First-principles data

compound  space group  system  method  remark  result
ordered LiTa0.75Nb0.25O3  No. 146  Li on the Nb site, defect formation energy minimized over growth conditions  r2SCAN with HSE06 band edges  further charges may be stable  formation energy with Fermi level at valence band top (charge +1) 3.86 eV; formation energy with Fermi level at valence band top (charge 0) 5.66 eV; formation energy with Fermi level at valence band top (charge -1) 7.84 eV; formation energy with Fermi level at valence band top (charge -2) 10.33 eV
CaMgAu2Al  I-4m2  197Au Mössbauer spectrum  r²SCAN  -  quadrupole splitting (Au) 2.08 mm/s; field gradient Vzz (Au) 18.0 ×10²¹ V/m²; field gradient's asymmetry (Au) 0.73
hexagonal antiperovskite Ba3NSb  -  Ba vacancy  r2SCAN+rVV10 with HSE06 band edges  -  transition level above valence band (+2/+1) 0.32 eV; transition level below conduction band (+2/+1) 1.11 eV
Ag2O12SrV4  No. 125  free holes  HSE06 + spin-orbit coupling  The holes are so heavy that they may hop rather than move in bands, which the calculation assumes  highest power factor over relaxation time (300 K) 4.6 ×10¹⁰ W/(m K² s); highest power factor over relaxation time (600 K) 4.3 ×10¹⁰ W/(m K² s); highest power factor over relaxation time (900 K) 3.7 ×10¹⁰ W/(m K² s)
Au5FePd4  No. 12  -  r2SCAN + spin-orbit coupling  -  magnetic anisotropy constant 0.73 MJ/m³; magnetic anisotropy energy 0.73 meV per magnetic atom; magnetic anisotropy field 6.3 T; magnetic hardness parameter 3.30; bound on the energy product 17 kJ/m³
WMnCoIr  Pmmm  -  r2SCAN + spin-orbit coupling  -  orbital moments (spins along b, W) -0.023 μB; orbital moments (spins along b, Ir) 0.027 μB; orbital moments (spins along c, W) -0.026 μB
AuLa2Rh  No. 166  gold-197 Mössbauer spectra  r²SCAN  -  quadrupole splitting (Au) 0.09 mm/s; field gradient Vzz (Au) 0.89 ×10²¹ V/m²; field gradient's asymmetry (Au) 0.00
C10H10AuN2O2S8  No. 14  -  r2SCAN+rVV10  -  field gradient Vzz (Au) 14.6 ×10²¹ V/m²; field gradient's asymmetry (Au) 0.61
Bi(0001) on TiO2-ended SrTiO3(001) (cubic perovskite structure)  -  -  r2SCAN+rVV10  -  spacing 2.99 Å
BaCaCuAl  R3m  -  r2SCAN+rVV10  -  quadrupole coupling size (Ca) 0.794 MHz; highest NQR line (Ca) 0.170 MHz
AuPdZn6  No. 12  -  r²SCAN  -  quadrupole coupling size (Au) 111 MHz; highest NQR line (Au) 63.0 MHz
Li4Pu3S8  R-3m  -  r²SCAN  -  site moments (Pu) 4.03 μB
Ni3Au2Ga8  Cmmm  197Au Mössbauer spectrum  r²SCAN  -  quadrupole splitting (Au) -0.57 mm/s; field gradient Vzz (Au) -5.11 ×10²¹ V/m²; field gradient's asymmetry (Au) 0.55
NiSi2Sm3  No. 62  -  r²SCAN  -  energy above hull 0.0 meV/atom
AgAuS2  No. 14  gold-197 Mössbauer spectra  r²SCAN  -  quadrupole splitting (Au) 2.69 mm/s; field gradient Vzz (Au) 25.0 ×10²¹ V/m²; field gradient's asymmetry (Au) 0.29
Mo2O9Sr3Ti  No. 5  -  r2SCAN+U shifted to the HSE06 gap  -  direct absorption at 589 nm 25 per μm
low clinoenstatite magnesium metasilicate  -  Ni dopant on a Mg site, crystallographic site 4e, x/a = 0.25, y/b = 0.65, z/c = 0.47  r2SCAN with HSE06 band edges  further charges may be stable  transition level above valence band (+2/+1) 0.35 eV
Ba2S4Ti  No. 11  Nb dopant on a Ti site  r2SCAN+rVV10 with HSE06 band edges  further charges may be stable  transition level above valence band (0/-1) 3.06 eV; transition level below conduction band (0/-1) 0.24 eV
Ag2InLa4Pt  No. 166  -  r²SCAN  -  field gradient Vzz (Pt) 20.1 ×10²¹ V/m²; field gradient's asymmetry (Pt) 0.00
AuIr4Nb5  No. 123  -  r²SCAN  -  field gradient Vzz (Au) -20.0 ×10²¹ V/m²; field gradient's asymmetry (Au) 0.00; quadrupole coupling size (Au) 264 MHz; highest NQR line (Au) 132 MHz
Cu2HgS3SiTe  No. 8  -  r²SCAN  -  rms displacement along one axis at 298 K (Si) 0.089 Å
hexagonal delafossite CuO2Y  -  free holes  HSE06 + spin-orbit coupling  -  Seebeck coefficient at 900 K (doping 1e+18 per cm³) 860 μV/K; Seebeck coefficient at 900 K (doping 1e+19 per cm³) 661 μV/K; Seebeck coefficient at 900 K (doping 1e+20 per cm³) 463 μV/K; Seebeck coefficient at 900 K (doping 1e+21 per cm³) 264 μV/K
MnPdS4  No. 74  -  r2SCAN + spin-orbit coupling  -  orbital moments (spins along a, Mn) 0.002 μB; orbital moments (spins along c, Mn) 0.005 μB
B2GaIr5Mg2  No. 127  -  r²SCAN  -  lowest plasmon 21.84 eV; width of hyperbolic range 0.00 eV
strontium metagermanate (SrGeO3)  No. 2  Al dopant on a Ge site, Wyckoff position 2i (0.24, 0.2, 0.86), at the chemical potential limit that most favours the defect  r2SCAN with HSE06 band edges  -  formation energy with Fermi level in mid gap 0.92 eV
SrEuMnO4  I4mm  -  r2SCAN+U  -  field gradient's asymmetry (Sr) 0.00; field gradient's asymmetry (Mn) 0.00
CaZr2Ir2  I4/mmm  -  r²SCAN  -  field gradient Vzz (Ir) -25.4 ×10²¹ V/m²; field gradient's asymmetry (Ir) 0.00; quadrupole coupling size (Ir) 502 MHz; highest NQR line (Ir) 251 MHz
AgPdSrZn  No. 160  -  r²SCAN  -  daylight through a 10 nm film 51 %
HfIr3Sc2  No. 65  -  r²SCAN  -  quadrupole coupling size (Hf) 539 MHz; highest NQR line (Hf) 112 MHz
Sr2CaTe3  P-3m1  electrons  HSE06 + spin-orbit coupling  -  Seebeck coefficient at 600 K (doping 1e+18 per cm³) -567 μV/K; Seebeck coefficient at 600 K (doping 1e+19 per cm³) -370 μV/K; Seebeck coefficient at 600 K (doping 1e+20 per cm³) -182 μV/K; Seebeck coefficient at 600 K (doping 1e+21 per cm³) -55 μV/K
FeAuAl2  P4/mmm  -  r2SCAN + spin-orbit coupling  -  orbital moments (spins along c, Fe) 0.031 μB; orbital moments (spins along c, Au) 0.005 μB; orbital moments (spins along a, Fe) 0.037 μB; orbital moments (spins along a, Au) 0.012 μB
FeGe2Hf6  No. 189  -  r2SCAN + spin-orbit coupling  -  magnetic anisotropy constant 1.91 MJ/m³; magnetic anisotropy energy 2.0 meV per magnetic atom